Computed values

- Sc7NCl12 (R-3): DFT (r2SCAN) magnetic moment 0.00 μB per atom
- KCoO2 (P63/mmc): r2SCAN+U magnetic moment 0.00 μB per atom
- Ti6C4As (Cmcm): DFT (r2SCAN) magnetic moment 0.00 μB per atom
- Li2ZnSnSe4 (I-4): r2SCAN+rVV10 magnetic moment 0.00 μB per atom
- RbNa2HoBr6 (C2): r2SCAN+rVV10 (remark: 4f moments left out) magnetic moment 0.00 μB per atom
- Mo9NiSi6 (I-42m): r2SCAN+rVV10 magnetic moment 0.00 μB per atom
- Li4AlCr3O8 (P2/m): r2SCAN+U magnetic moment 0.00 μB per atom
- Ti4CrGe3 (P-31m): DFT (r2SCAN) magnetic moment 0.09 μB per atom
- Na4CdO3 (Cc): DFT (r2SCAN) magnetic moment 0.00 μB per atom
- CaRh2O4 (Pnma): PBE0 magnetic moment 0.00 μB per atom
- HgCdTe2 (R3m): hybrid DFT (HSE06) magnetic moment 0.00 μB per atom
- Nb2O3 (C2/c): r2SCANh magnetic moment 0.00 μB per atom